Calculated properties

LaSrTe2 in R-3m, No. 166 | r2SCAN+rVV10 | Drude plasma energy ħΩ_p 3.49 eV | vF,rms 5.76 ×10⁵ m/s | ρ0 × λ 24.2 ×10⁻¹⁶ Ω m² | plasma frequency along the direction where it is lowest 3.11 eV | highest plasma frequency ωp in any direction 3.66 eV | ρλ along the most favorable axis 22.3 ×10⁻¹⁶ Ω m²
SmAgS2 in P43212 | r²SCAN | me* in the ab plane 0.66 m0 | effective electron mass in the c direction 2.1 m0